Computed values

fcc strontium(001) surface, 15.0 Å thick film | RPBE (remark: doubtful: it includes the strain energy of another functional's geometry) | surface energy 0.30 J/m2
CrPAs(100) surface (space group C2/m, #12), 3.6 Å thick film | r2SCAN | work function 4.59 eV